Calculated properties

Calculations on CrVSe₂Cl₂ [Pmm2, orthorhombic] with r2SCAN+rVV10 yield a formation energy per atom of -1.20 eV per atom.

With r2SCAN, we obtain for LaAgZnAs2 [P2/m] a r2SCAN-calculated ε_inf of 15.79.

With r2SCAN+rVV10, we obtain for Li₂ZnSiTe₄ [I-42m, tetragonal] a shear modulus of 14 GPa and a Young's modulus E of 36 GPa.

With PBEsol+DMFT at 600 K with U = 5.2 eV, we obtain for pyrochlore Y₂Ru₂O₇ (u: 5.2, double counting: following, bands: pbesol, kelvin: 600) a share of the density of states projected onto magnetic ions at the poorer gap edge in dynamical mean-field theory (0 if there is no gap or a wide band sets it) of 0.00 %.

Calculations on Sc₃Ni₈Ag [R3m, rhombohedral] with r2SCAN (remark: the magnetic order is undecided) yield a highest magnetic moment on any atom of 0.13 μB, a magnetization of 0.05 T, an abs((N_↑ − N_↓)/(N_↑ + N_↓)) at E_F of 17 % and an E(lowest non-FM order) − E(FM) of 0.0 meV per magnetic atom.

With PBEsol+DMFT at 600 K, paramagnetic, we obtain for double perovskite Ca2FeWO6 [P21/c] a maximum instantaneous local moment along a single axis (DMFT) of 3.85 μB, a max. long-lived local moment m_z (DMFT, PM phase) of 3.82 μB and a paramagnetic DFT+DMFT gap of 1.4 eV.

With r2SCAN, we obtain for Sr₂GaTaO₆ [I4/m, tetragonal] a r2SCAN-calculated ε_inf of 4.17.

Calculations on Ca₃CdO₄ [Cmmm, orthorhombic] with AFQMC on cohesion (with the RPA's size correction) yield an AFQMC cohesive energy of 4.948 eV per atom and a correlation fraction of the cohesive energy (E_coh^corr/E_coh) of 36 %.

Calculations on Sr4Ti3O10 [I4/mmm] with r2SCAN+U+rVV10 yield a bulk elastic modulus of 167 GPa.

With r2SCAN, we obtain for VNi [P4/mmm, tetragonal] a formation energy per atom of -0.18 eV per atom.

With r2SCAN, we obtain for a (010) slab of Li₇TaO₆ [P1, triclinic] a surface energy γ of 0.96 J/m^2.

Calculations on Hf₆C₅O [C2/m, monoclinic] with r2SCAN yield a shear modulus of 191 GPa and a Young's modulus E of 455 GPa.